orthorhombic AgCuHgSnSe4 in Aem2 was studied in SevenNet-0 (machine-learned potential), where its polycrystalline shear modulus in the Voigt-Reuss-Hill approximation equals 7.90 GPa, its Young's modulus E in the Hill approximation equals 22.37 GPa, its maximum zone-centre phonon frequency ω_max of the modelled cell equals 216.9 1/cm, its energy per atom referenced to the I-4 atomic arrangement equals 37.14 meV per atom, its polycrystalline Poisson's ratio ν (Hill average) equals 0.415 and its polycrystalline P-wave velocity equals 2.994 km/s.

Within SevenNet-l3i5 (machine-learned potential), orthorhombic CoAl2SeO8 in Cmmm is found to have a bulk modulus B of 151 GPa.

hexagonal Cs4RbKBi2 in P-62m was studied in MACE-MPA-0 (machine-learned potential), where its formation energy per atom equals -0.36 eV/atom.

Mn2B in I4/mcm was studied in vdW-DF2, where its near-Fermi-level density of states (DOS, window half-width ≈ 0.2 eV) equals 1.002 states/eV per atom.

Within vdW-DF2, trigonal V3Ti2Se7Te3 in P3m1 (fixed Hf3Ti2Se7Te3 cell) is found to have a near-Fermi-level density of states (DOS, window half-width ≈ 0.4 eV) of 0.760 states/eV per atom, a spin polarization near EF of 57.63 % and a largest local magnetic moment (spin contribution) of 1.405 μB.

Within PBEsol, monoclinic Fe2Ir4Cu3 in C2/m is found to have a density of 15.68 g cm⁻³, an average nearest-neighbor distance ⟨dNN⟩ of 2.553 angstrom, a lattice constant a of 8.075 angstrom, a b lattice parameter of 3.750 angstrom, a lattice parameter c of 7.771 angstrom and a β angle of the conventional unit cell of 105.3 °.

orthorhombic BeCd2SSe2 in Imm2 was studied in HSE06, where its average volume per atom equals 23.4 Å3/atom.

monoclinic C10H2I2O2S2 in P21/c was studied in r2SCAN+D3(BJ), where its minimum first-shell distance around O equals 1.226 angstrom and its longest center-to-vertex distance in the O coordination polyhedron equals 1.226 angstrom.

tetragonal Ca4Cu8GaGeAs6 in I-42m was studied in PET-OMAD-S (machine-learned potential), where its polycrystalline shear modulus in the Voigt-Reuss-Hill approximation equals 34.05 GPa, its Young's modulus E in the Hill approximation equals 89.60 GPa, its single-crystal elastic constant C11 equals 120.6 GPa, its single-crystal elastic constant C12 equals 54.06 GPa, its single-crystal elastic constant C13 equals 59.03 GPa and its single-crystal elastic constant C33 equals 148.2 GPa.

Within PBEsol+DMFT, monoclinic CaCoS2O8 in C2/m (uniaxial ε_[100] = +1%, ε⊥ = 0) is found to have a maximum long-time d-shell magnetic moment in the paramagnetic phase of 2.888 μB and a maximum short-time (τ = 0) d-shell moment of 2.908 μB.

tetragonal Pt4Ag3Sn in I4/mmm was studied in MACE-MPA-0 (machine-learned potential), where its lowest Γ-point phonon frequency excluding acoustic modes (imaginary reported as negative) equals 58.93 1/cm.

tetragonal Ni5Au2Sb in I4/mmm (fixed Ni5Mn2Sb cell) was studied in PBEsol+DMFT, where its calculated E_gap equals 0.00 eV.

Within PBEsol, tetragonal CaCo2Ge2 in I4/mmm is found to have a near-Fermi-level density of states (DOS, window half-width ≈ 0.2 eV) of 0.450 states/eV per atom.

trigonal LaYCu2O4 in P-3m1 was studied in GAM, where its calculated E_gap equals 2.60 eV.

Within HSE06+D3(BJ), tetragonal NaHSe in P4/nmm (remark: doubtful: it includes the strain energy of another functional's geometry) is found to have a formation energy per atom of -0.66 eV/atom. Experiment gives NaHSe (phase not stated) a formation enthalpy of -27.8 kcal/mol, or -0.402 eV/atom (298 K).

Within GW (G0W0@PBE), tetragonal KTlCl4 in I41/a (+4.5% (100) biaxial strain, out-of-plane dimension fixed) is found to have a calculated minimum direct energy gap of 5.079 eV.